Simulation summary

Compound  Space group  Case  Method  Work function [eV]
PdMgSr  -  (100)-cut slab, about 8 Å thick, with Si for the outermost Pd  DFT-PBEsol  3.67
Co5GeSi4  P4/m  (110) surface, 13.6 Å film  DFT (r2SCAN)  4.65
AlIr2Mo(110)  No. 123  6.0 Å film  hybrid DFT (HSE06)  4.82
AlCuFe(100)  No. 129  5.8 Å film  DFT-PBEsol  3.99
InZnBa(010)  No. 12  10.0 Å film  DFT-PBEsol  3.09
Mn2WSi(110)  No. 225  6.1 Å film  DFT-PBEsol  4.82
ZrSc2O(100)  No. 65  7.2 Å film  DFT-PBEsol  3.62
half-Heusler PbPtHf(110)  -  6.8 Å film  hybrid DFT (HSE06)  4.43
Cu4NaS4(11-20)  No. 164  5.6 Å film  DFT-PBEsol  4.67
CoTeI  -  sheet  HSE03  5.15
Y3Ge2(101)  No. 127  3.7 Å film  DFT-PBEsol  3.12
TaTi5(10-10)  No. 189  4.3 Å film  r²SCAN-L  3.28
Al5AuRu4(101)  No. 123  8.9 Å film  DFT (r2SCAN)  3.84
Bi2AuPt(11-20)  No. 166  4.0 Å film  HLE17  4.79
Pd8AuIn2  C2/m  (100) surface, 13.4 Å film  DFT-PBEsol  4.51
Cu7Ni3(010)  No. 12  5.3 Å film  DFT (r2SCAN)  4.84
Ag2In  Pnma  (001) surface, 13.2 Å film  rev-vdW-DF2  4.35
Ru2WTa3  -  (101)-cut slab, about 9 Å thick ({310} on the underlying cubic axes), with Pt for the outermost Ru  optB88-vdW  4.86
Pd4SiP(110)  No. 141  4.0 Å film  DFT (r2SCAN)  4.92
PdCoP(100)  No. 129  8.9 Å film  hybrid DFT (HSE06)  4.88
GaAu2Y3Mg3(10-10)  No. 189  6.6 Å film  hybrid DFT (HSE06)  3.11
Mo4BSi  P4/mcc  (101) surface, 9.2 Å film  DFT (r2SCAN)  4.21
HfAs(001)  No. 63  17.5 Å film  DFT-PBEsol  3.41
Al3CuRu2  -  (010)-cut slab, about 12 Å thick ({110} on the underlying cubic axes)  DFT-PBEsol  4.83